Computed values

When VPd5(010) (Cmmm, no. 65) (5.7 Å thick layer) is calculated with DFT (PBEsol), the magnetic moment is 0.07 μB per atom.
When Nb substituting for Co in CsCl-type CoSi (Pm-3m) (6.25% Nb) is calculated with DFT-LDA (remark: doubtful), the net spin moment of the cell is 3.428 μB and the largest spin moment on one atom is 0.554 μB.
We ran HSE06 hybrid DFT on Zr4PtCu(100) (I422, no. 97) (13.3 Å thick layer) and found that its computed band gap is 0.00 eV.
When a 2D sheet of Zr3TaSe7Te (Cm, no. 8) (number of layers: 1) is calculated with r²SCAN+D3(BJ), the cleavage energy is 0.37 J/m².
When the (010) surface of NaLi2AsO4 (Pmn21) (10.4 Å film) is calculated with HSE06 hybrid DFT, the computed smallest direct gap is 5.876 eV.
When a Pb_Na center (site 1 of 2) in Na2TlSbI6 (R3, no. 146) (1 in every 8 substituted) is calculated with r2SCAN meta-GGA, the net spin moment of the cell is 1 μB and the largest spin moment on one atom is 0.154 μB.
We ran BEEF-vdW on the (001) surface of WNiSi (Pnma) (10.4 Å film) (remark: doubtful: it includes the strain energy of another functional's geometry) and found that its surface energy is 2.68 J/m².
When a Ga_Ge center (site 1 of 6) in Ge11Si (C2, no. 5) (1 in every 44 substituted) is calculated with GFN1-xTB (tight binding), the computed gap between filled and empty levels is 0.000 eV.
We ran r²SCAN+SOC on Sc3GaO (P63/mmc) and found that its density of states within about 0.4 eV of the Fermi level is 0.772 states/eV per atom.
We ran HSE06 hybrid DFT on PbHg3Se4 (I-42m) and found that its formation energy is -0.31 eV per atom.
We ran HSE06 hybrid DFT on a film, in (010) orientation, of IrTe5 (approximately 8 Å thick, with Se on the outermost Te sites) and found that its work function is 5.28 eV.
We ran HSE06 hybrid DFT on BaHfSe3(001) (Cmcm, no. 63) (7.8 Å thick layer) and found that its mean distance to the nearest neighbour is 2.713 Å, its distance between the film's outermost nuclei is 6.012 Å and its shortest distance between two atoms is 2.541 Å.